{"formula": "La6PTe3S2", "sg": "C2/m, monoclinic", "xc": "r2SCAN+rVV10", "Bader partial charge averaged over La sites [e]": 1.54, "Bader partial charge averaged over P sites [e]": -1.98, "Bader partial charge averaged over Te sites [e]": -1.35, "Bader partial charge averaged over S sites [e]": -1.60}
{"formula": "Ca5Pd4Pt", "sg": "P4/mmm", "xc": "DFT-r2SCAN", "modulus of rigidity (G) [GPa]": 25.2, "elastic modulus (E) [GPa]": 66.9, "Poisson's ratio": 0.33, "mass density [g/cm³]": 6.38, "incompressibility K [GPa]": 64.6, "universal anisotropy index A^U": 0.18}